monoclinic (P21/c) HfO2 with Er on 6.25% of the cation sites and compensating vacancies on 1.56% of the O sites (clamped to the polar phase's (111) plane at -2% biaxial strain, in its own lowest orientation, one quasi-random Hf30Er2O63 cell) was studied in HSE06 on r2SCAN+rVV10 geometries (remark: not checked against measurements; the monoclinic phase is strongly distorted; 4f levels left out), where its calculated band gap (counting any defect levels) equals 5.5 eV. Within rev-vdW-DF2, CHCHCH on Si-terminated C54-TiSi₂(111) (remark: this method missed its lab check) is found to have a formation energy (against CH4(g) and H2(g)) of 2.94 eV. Within a collision-limit estimate on PBE0-D3(BJ), the gas-phase reaction Al(iBu)3 → Al(iBu)2 + iBu (remark: not checked against measurements) is found to have a log10 of an upper bound on the high-pressure rate constant in s⁻¹ (200 °C) of -13.3, a log10 of an upper bound on the high-pressure rate constant in s⁻¹ (300 °C) of -7.1 and a log10 of an upper bound on the high-pressure rate constant in s⁻¹ (400 °C) of -2.9. Within r2SCAN+rVV10, hexafluorobutadiene adsorbed on hydroxylated wurtzite ZnO(10-10), with 3.0 terminal OH, 3.0 bridging OH and 3.0 H2O per nm² (coverage 0.75 per nm², reacted: C4HOF6 (with OH from the surface, on Zn)) (remark: not checked against measurements; other products may be lower) is found to have a reactive adsorption energy from the gas (negative if exothermic) of -1.30 eV. The reaction Hf(OiPr)4 → Hf(OiPr)3* + OiPr* (Hf(OiPr)4 = tetraisopropoxohafnium) on pristine TiN(100) (lateral cell area: 1.78 nm²) was studied in RPBE//r2SCAN+rVV10 (remark: r2SCAN+rVV10 missed its lab check on barriers), where its activation barrier (from the adsorbed state) equals 1.83 eV and its transition-state energy (relative to the separated reactants) equals 2.19 eV. the aqueous cleavage of the Si-C bond of Si(CH2SiH3)2F-CH2SiH3 (a cluster model of SiC or SiCO) by HF (3 further explicit waters, etchant at 1 mol/L, associative path) was studied in LC-ωPBE-D3(BJ)/SMD//B3LYP-D4 (remark: this method missed its lab check), where its Gibbs energy of the reactant complex relative to the separated reactants (25 °C) equals 27.7 kJ/mol, its Gibbs energy of the intermediate relative to the separated reactants (adduct, 25 °C) equals 69.7 kJ/mol, its Gibbs energy of the second transition state relative to the separated reactants (Si-C breaks and 2 H transfers, 25 °C) equals 174.3 kJ/mol and its Gibbs energy of the product complex relative to the separated reactants (25 °C) equals -66.7 kJ/mol. Within r2SCAN on r2SCAN+rVV10 geometries, a surface Al atom (bonded to 3 O, and to C of the adsorbate; 0.7 Å above the adsorbate-free surface's top heavy atom) beside reacted SiMe3(OMe) (split into C3H9OSi (on Al and O) and CH3 (on Al)) on clean (0001)-oriented α-Al₂O₃ surface (adsorbed at an areal density of 0.73/nm²) (remark: other products may be lower) is found to have a Bader charge of Al (ground state) of 2.43 e and a Bader charge of Al (with the core hole, counting its charge) of 2.77 e. the reaction Ru(tmm)(CO)3(g) + 4 SiHCl3(g) → RuSi(s) + 3 SiCl4(g) + 2 C2H2(g) + 3 CO(g) + 3 H2(g) (tmm: trimethylenemethane) was studied in rev-vdW-DF2 (remark: this method missed its lab check, putting depositions too far uphill), where its electronic reaction energy equals 5.81 eV, its reaction free energy with each gas at 1 bar (200 °C) equals 1.45 eV, its reaction free energy with each gas at 1 bar (300 °C) equals 0.66 eV and its reaction free energy with each gas at 1 bar (400 °C) equals -0.12 eV. Cu in an interstitial position (Cuᵢ) in elemental silicon (in the q = +1 charge state) was studied in DFT-PBEsol, where its on-site force constant of Cu (in any direction) equals 2.7 eV/Å². the gas-phase silylation Ti(N(CH3)2)3Cp + Si2H6 → Ti(N(CH3)2)2(SiH3)Cp + SiH3N(CH3)2 was studied in ωB97M-V//ωB97X-D3(BJ) (remark: not checked against measurements), where its reaction enthalpy at 298 K equals 0.1 kJ/mol, its Gibbs energy of reaction at 100 °C and 1 bar equals -6.1 kJ/mol, its Gibbs energy of reaction at 200 °C and 1 bar equals -7.8 kJ/mol, its Gibbs energy of reaction at 300 °C and 1 bar equals -9.5 kJ/mol and its Gibbs energy of reaction at 400 °C and 1 bar equals -11.1 kJ/mol. The reaction AlCl3 → AlCl2* + Cl* at a full inhibitor layer of (dimethylamino)trimethylsilane (bound by SiMe3(NMe2) → SiC5H14N* + ½ H2; 2.0 per nm²), less one molecule per cell, on clean (110) facet of W (lateral cell area: 1.48 nm²) was studied in r2SCAN+rVV10, where its reacting Al-Cl distance at the transition state equals 2.71 Å, its reacting Al-W distance at the transition state equals 2.88 Å and its reacting Cl-W distance at the transition state equals 2.65 Å. Within transition-state theory on r2SCAN+rVV10, the reaction HfCpCl3 → HfCl3* + C5H5* (HfCpCl3 = trichloro(cyclopentadienyl)hafnium) at a full inhibitor layer of butanethiol (bound by BuSH → C4H9S* + ½ H2; 6.1 per nm²) on bare Cu(111) (1.48 nm² cell, gas at 10 Pa) (remark: not checked against measurements; a surface atom is drawn up, over an unknown barrier; from a constrained structure, not a true saddle; its electronic state is in doubt; the final products' energy is unknown; with estimated vibrations) is found to have a log10 of the net rate per site in s⁻¹, ignoring competing reactions (150 °C) of -54.1, a log10 of the net rate per site in s⁻¹, ignoring competing reactions (250 °C) of -44.0 and a log10 of the net rate per site in s⁻¹, ignoring competing reactions (350 °C) of -37.2. Within r2SCAN-D4//ωB97X-D3(BJ), the Cl⁻ + Zr(OH)⁺ ion-pair channel of gas-phase ZrCl(OH) under electron impact (remark: not checked against measurements; a ground state's spin is unsure) is found to have a thermochemical threshold energy at 0 K of 7.85 eV. Within DFT (r2SCAN), a Ga-on-As antisite defect (Ga_As) in CuAu-I ordered In₀.₅Ga₀.₅As (P4̄m2) (spin state with total moment 0 μB for defect charge 0 and 1 μB for defect charge -1) (remark: one charge would lose its carrier to a band; such energies were too low in their lab check) is found to have a vertical photoionization energy (electron release from charge -1) of 0.06 eV and a vertical emission energy if radiative (hole capture at charge -1) of 0.24 eV. the cyclo-C(CHC)CCHCHCCH(O) adsorption structure on Ru(101̄5) was studied in optB88-vdW//rev-vdW-DF2 (remark: the same calculation in rev-vdW-DF2 missed its lab check), where its formation energy (against CH4(g), H2O(g) and H2(g)) equals 8.27 eV. An O atom (bonded to 2 Ga and 1 Zn; 2.88 Å from the defect) at interstitial H (charge -1; as H on metal; nearest metals Ga at 1.7 Å, Ga at 2.0 Å, Ga at 2.5 Å, Zn at 2.9 Å and Ga at 3.1 Å) in gallium zinc oxide (amorphous, 5 Ga per 1 Zn) was studied in LAK on r2SCAN geometries (remark: such values missed their lab check; a learned potential made the glass; usually not the lowest form at this charge), where its quadrupole coupling C_Q of ¹⁷O equals 3.17 MHz.